{"formula": "Ag2SiTe3", "sg": "Cm", "xc": "GGA-PBEsol", "V/N [Å^3/atom]": 29.5}
{"formula": "orthorhombic Ti3Sn", "xc": "PET-MAD-S 1.6 (machine-learned potential)", "V/N [Å^3/atom]": 18.0}
{"formula": "Hf2SSe2Te", "sg": "Pm, No. 6", "xc": "rev-vdW-DF2", "V/N [Å^3/atom]": 25.9}
{"formula": "Na2Li2HfO4", "sg": "C2/m, No. 12", "xc": "r²SCAN", "V/N [Å^3/atom]": 11.8}
{"formula": "Ti2CrCo", "sg": "P4/mmm, No. 123", "xc": "r²SCAN", "V/N [Å^3/atom]": 13.2}
{"formula": "CuGa2PS2", "sg": "I-4m2, No. 119", "xc": "r2SCAN+D3(BJ)-ATM", "V/N [Å^3/atom]": 19.0}
{"formula": "Si4C", "sg": "R-3m", "xc": "PET-OMAD-S (machine-learned potential)", "V/N [Å^3/atom]": 15.7}
{"formula": "La3Ag3In", "sg": "P-1, No. 2", "xc": "GGA-PBEsol", "remark": "doubtful: it relaxed to a cell whose proportions differ from the given one's by over 8%", "V/N [Å^3/atom]": 26.7}
{"formula": "Li2MgZrS4", "sg": "P2/m, No. 10", "xc": "r²SCAN", "V/N [Å^3/atom]": 18.0}
{"formula": "BaSrNi2Zn2Ge4", "sg": "C222", "xc": "GAM", "V/N [Å^3/atom]": 20.5}
{"formula": "hafnium indium carbide MAX phase", "sg": "P6_3/mmc, No. 194", "xc": "r²SCAN", "V/N [Å^3/atom]": 17.5}
{"formula": "Ni2In3Au5Ag2", "sg": "Imm2, No. 44", "xc": "PET-OMat-S (machine-learned potential)", "V/N [Å^3/atom]": 17.7}
{"formula": "MnPtCu2", "sg": "I4/mmm, No. 139", "xc": "GGA-PBEsol", "V/N [Å^3/atom]": 12.8}
{"formula": "Pt5AgZn6", "sg": "Cmmm, No. 65", "xc": "PET-OMAD-S (machine-learned potential)", "V/N [Å^3/atom]": 14.1}
{"formula": "FrLi3S2", "sg": "P-3m1", "xc": "rSCAN", "V/N [Å^3/atom]": 33.9}
{"formula": "CoPtSi", "sg": "F-43m, No. 216", "xc": "GGA-PBEsol", "V/N [Å^3/atom]": 13.5}
{"formula": "Rh3Sn", "sg": "Fmmm, No. 69", "xc": "SOGGA", "V/N [Å^3/atom]": 14.7}
{"formula": "Ti2CoIr3", "sg": "Pmn2_1, No. 31", "xc": "MACE-MPA-0 (machine-learned potential)", "V/N [Å^3/atom]": 14.1}
{"formula": "rock-salt YBi", "sg": "Fm-3m", "xc": "DFT-LDA", "V/N [Å^3/atom]": 29.5}
{"formula": "YGaO3", "sg": "R-3c, No. 167", "xc": "GGA-PBEsol", "V/N [Å^3/atom]": 10.9}
{"formula": "YCuAl", "sg": "P-62m, No. 189", "xc": "PET-MAD-S 1.6 (machine-learned potential)", "V/N [Å^3/atom]": 19.2}
{"formula": "LaY3Cu4S4Te4", "sg": "P1", "xc": "r²SCAN", "V/N [Å^3/atom]": 22.2}
{"formula": "Ce3YRh4P4", "sg": "C2", "xc": "PET-OMat-S (machine-learned potential)", "V/N [Å^3/atom]": 19.2}
{"formula": "Ag2RhBr6", "sg": "P-31m, No. 162", "xc": "rVV10", "V/N [Å^3/atom]": 27.2}
{"formula": "CsLaTe2", "sg": "R-3m, No. 166", "xc": "HSE", "V/N [Å^3/atom]": 43.6}
{"formula": "Sc2IrNiPt2", "sg": "C2/m, No. 12", "xc": "PET-OMat-S (machine-learned potential)", "V/N [Å^3/atom]": 16.4}
{"formula": "Ir3RuO8", "sg": "Immm, No. 71", "xc": "GGA-PBEsol", "V/N [Å^3/atom]": 10.5}
{"formula": "SbVO4", "sg": "P2_1/c, No. 14", "xc": "r²SCAN", "remark": "not the ground state", "V/N [Å^3/atom]": 11.0}
{"formula": "In2GaTeSe2", "sg": "Cm", "xc": "MACE-MPA-0+D3(BJ) (machine-learned potential)", "V/N [Å^3/atom]": 29.7}
{"formula": "Hf3C2N", "sg": "C2/m", "xc": "GGA-PBEsol", "V/N [Å^3/atom]": 11.9}
{"formula": "Cu3Ru3Nb2", "sg": "P-3m1, No. 164", "xc": "PET-OMat-S (machine-learned potential)", "V/N [Å^3/atom]": 14.4}
{"formula": "Hf2TaC2N", "sg": "P3m1, No. 156", "xc": "r²SCAN", "V/N [Å^3/atom]": 11.8}